{"formula": "Ga segregated to the coincidence interface between Mo(110) and TiN(001)", "case": "one solute atom per 0.84 nm², matched at 12:10 surface cells, rotated by 26.2°, TiN strained by -1.9% and -4.1%", "xc": "DFT (r2SCAN)", "remark": "not checked against measurements; an idealized interface, with no sites tried inside the TiN", "solute binding energy at the most stable site relative to a substitutional site in bulk Mo, negative if bound [eV]": -0.60}
{"formula": "the aqueous cleavage of the Si-C bond of Si(OH)3-CH3 (a cluster model of a low-k organosilicate) by F⁻", "case": "no further explicit waters, etchant at 1 mol/L, associative path", "xc": "r2SCAN-D4/SMD//B3LYP-D4", "remark": "this method missed its lab check; B3LYP-D4 and ωB97M-V disagree, so the saddle may be misplaced; with so few waters the barrier may be far off", "Gibbs energy of activation at 25 °C taken as the largest increase from the reactants or any preceding minimum [kJ/mol]": 109.0, "log₁₀(k_TST/s⁻¹) per bond (25 °C, [etchant] = 1 M)": -6.3}
{"formula": "NiSi2", "sg": "Fm-3m", "case": "vacancy-mediated Co diffusion, starting from Co on Si's site and a vacancy of Si, whose lowest pair has Co moved to Ni's site", "xc": "optB86b-vdW on r2SCAN geometries", "remark": "the same calculation in r2SCAN missed its lab check; an upper bound", "diffusion activation energy at constant vacancy concentration [eV]": 1.54}
{"formula": "tetragonal perovskite PbTiO3", "case": "P on the O site, on the 2c site with 2 Ti neighbours at a mean 1.97 Å", "xc": "hybrid DFT (HSE06)", "remark": "an unsure finite-size correction; the host's gap is unsure; not checked against measurements", "(+5/+7) level relative to the valence band maximum [eV]": 1.59, "(+5/+7) level's depth below the conduction band minimum [eV]": 1.53}
{"formula": "α-cristobalite SiO2(101) slab bearing 4.9 single silanols (≡Si-OH) per square nanometer of surface", "case": "band of the O-H stretch of hydrogen-bonded OH bonded to Si (the highest in wavenumber of 4 such; one mode per cell) at the reacting site before the step Si-O-H* + HfCl4 → Si-O-HfCl3* + HCl (earlier: SiCl4 binds at O-H and loses Cl as HCl, then H2O replaces the grafted group's Cl with OH, releasing HCl (three times)), 1.6 nm² cell", "xc": "DFT-PBEsol", "remark": "not checked against measurements; rough, from few k-points", "in-plane IR intensity per cell (x + y) [km/mol]": 470}
{"formula": "F_O in amorphous In-Ga-Zn-O (In:Ga:Zn = 10:1:1)", "case": "mean over sites", "xc": "hybrid DFT (HSE06)", "remark": "a learned potential made the glass; not checked against measurements; the sites that gave a value needn't be typical; some of the neutral vacancies are shallow in r2SCAN, and may ionise in a larger cell", "Fermi level, counted upwards from the conduction band minimum, at which the ion takes two electrons and parts into a neutral O vacancy and a distant ion (charge +1) [eV]": 0.87}
{"formula": "neutral loss of C2H4 on electron ionization of gaseous Pt(C2H4)(CO)2 (products: Pt(CO)2⁺ + C2H4 + 2 e⁻)", "xc": "CCSD(T)//ωB97X-D3(BJ)", "remark": "not checked against measurements", "thermochemical threshold E_th(0 K) [eV]": 10.10}
{"formula": "C", "sg": "Fd-3m", "case": "Be–vacancy pair, charge -1, spin 1/2, about Cs symmetry, nucleus: C with 3 C at 1.50 to 1.53 Å and 1 Be at 1.81 Å, 2.97 Å from the atom with the most spin, mean of 2 alike", "xc": "hybrid DFT (HSE06)", "isotropic HFCC for ¹³C [MHz]": -22.5, "¹³C anisotropic hyperfine parameter b (A∥ = a + 2b) [MHz]": -6.54, "spin density integrated over the atom's Voronoi cell [electrons]": -0.057, "N_s↑ − N_s↓ in the atom's PAW sphere [electrons]": -0.004, "integrated p spin density inside the atomic PAW sphere [electrons]": -0.035}
{"formula": "Si-I", "case": "substitutional C complexed with substitutional C, net spin 1 μB at charge -1 and 0 μB at charge -2", "xc": "r2SCAN + one-dimensional multiphonon theory with HSE06 coupling", "remark": "the pair isn't bound at some charges; from an extrapolated curve; other routes probably dominate; such values missed their lab check badly, and real capture can be far faster", "hole capture cross-section σ_p at 300 K via direct multiphonon emission, defect charge q = -2 before capture [cm²]": 2.9e-23}
{"formula": "clean (111) surface of Au", "case": "reaction NH3 → NH2* + H* (dissociative adsorption), 1.16 nm² cell", "xc": "r2SCAN+rVV10", "net Bader charge of the reacting Au atom at the saddle point [e]": 0.18, "net Bader charge of the reacting N atom at the saddle point [e]": -0.99, "net Bader charge of the reacting H atom at the saddle point [e]": 0.07}
{"formula": "Ag", "sg": "Fm-3m", "case": "freestanding 0.71-nm-thick (111)-oriented thin film, 3 atomic layers, with 6.9 O atoms/nm² adsorbed in an ordered layer on the top face", "xc": "DFT (r2SCAN)", "remark": "magnetic here, unlike the bulk, perhaps spuriously", "Fermi-level DOS normalized per conductor atom [states/(eV atom)]": 0.415}
{"formula": "clean (111) surface of iridium", "case": "band of the rock of CH3 bonded to Al (mixed with the Al-C stretch of CH3 bonded to Al; 2 modes per cell) at the reacting site before the step Cl* + AlMe2* → AlMe2Cl (earlier: AlMe2Cl monomer dissociates at its bond to Cl), 1.0 nm² cell", "xc": "rev-vdW-DF2", "remark": "such values missed their lab check in r2SCAN+rVV10", "intensity-weighted average harmonic wavenumber [1/cm]": 645}